{"formula": "SrPt₂Zn₄", "sg": "No. 136", "case": "(100)-oriented surface, 11.5 Å thick film", "xc": "DFT-HSE06", "remark": "doubtful: it includes the strain energy of another functional's geometry", "surface energy γ [J m-2]": 1.27}
{"formula": "ordered Ta₀.₅Nb₀.₅Ru₃", "sg": "No. 123", "xc": "PET-MAD-S 1.6 (machine-learned potential)", "mixing energy relative to NbRu₃ and TaRu₃ in the Pm3̄m structure [meV per atom]": -2.166}
{"formula": "Nb₆IrAu", "sg": "No. 200", "xc": "PET-OMat-S (machine-learned potential)", "bulk modulus [GPa]": 192}
{"formula": "SnGeSi4", "sg": "P3m1", "xc": "DFT-r2SCAN", "a [Å]": 4.006, "unit cell dimension c [Å]": 19.67}